First-principles data

## V_O with 2 N substituting for 2 adjacent O, near the amorphous HfO$_{2}$/amorphous InGa$_{3}$Zn$_{2}$O$_{8}$ interface, within non-crystalline InGa$_{3}$Zn$_{2}$O$_{8}$, 0.7 Å from interface no. 1
r²SCAN results
remark: one site in one model; the glass itself may hold the carrier; the defect moves or rebonds away from this site; includes a wider rearrangement of the stack; the same calculation in HSE06 missed its lab check
transition level above valence band of amorphous InGa3Zn2O8 (+4/+3): 1.00 eV
transition level above valence band of amorphous InGa3Zn2O8 (+3/+2): 1.43 eV
transition level above valence band of amorphous InGa3Zn2O8 (+3/0): 1.34 eV
transition level above valence band of amorphous InGa3Zn2O8 (+2/0): 1.29 eV

## missing gallium atom with 3 added H near the interface of amorphous Al$_{2}$O$_{3}$ on amorphous InGa$_{3}$Zn$_{2}$O$_{8}$, within non-crystalline InGa$_{3}$Zn$_{2}$O$_{8}$, 2.2 Å from interface no. 1
HISS results
remark: one site in one model; a metastable level in HSE06; includes a wider rearrangement of the stack; the same calculation in HSE06 missed its lab check
transition level above valence band of amorphous InGa3Zn2O8 (+2/+1): 2.40 eV
transition level above valence band of amorphous InGa3Zn2O8 (+1/0): 1.20 eV